VAlO3 (R-3) by DFT-r2SCAN -> mass per unit volume 4.51 g cm⁻³, energy relative to competing phases 33 meV/atom, cohesive energy 6.31 eV/atom
LiBC (I41md) by DFT-r2SCAN -> mass per unit volume 2.43 g cm⁻³, energy relative to competing phases 398 meV/atom, cohesive energy 5.17 eV/atom, density of states at the Fermi level 0.12 per eV per atom
W4O11 (P2/c) by DFT-r2SCAN -> mass per unit volume 7.04 g cm⁻³, energy relative to competing phases 104 meV/atom, cohesive energy 6.41 eV/atom
AlInP2 (P-4m2) by r2SCAN+rVV10 -> mass per unit volume 3.71 g cm⁻³, energy relative to competing phases 14 meV/atom, cohesive energy 3.90 eV/atom
MnCrTaSi6 (I4mm) by DFT-r2SCAN -> mass per unit volume 6.67 g cm⁻³, energy relative to competing phases 77 meV/atom, cohesive energy 4.99 eV/atom, density of states at the Fermi level 0.24 per eV per atom
Zr2HTe (P4/nmm) by r2SCAN+rVV10 -> mass per unit volume 6.82 g cm⁻³, cohesive energy 4.94 eV/atom, density of states at the Fermi level 0.315 per eV per atom
VAl4 (C2/m) by DFT-r2SCAN -> mass per unit volume 3.57 g cm⁻³, energy relative to competing phases 31 meV/atom, cohesive energy 4.05 eV/atom, density of states at the Fermi level 0.33 per eV per atom
GeIr2O6 (Pmma) by DFT-r2SCAN -> mass per unit volume 9.95 g cm⁻³, energy relative to competing phases 44 meV/atom, cohesive energy 5.10 eV/atom, density of states at the Fermi level 0.33 per eV per atom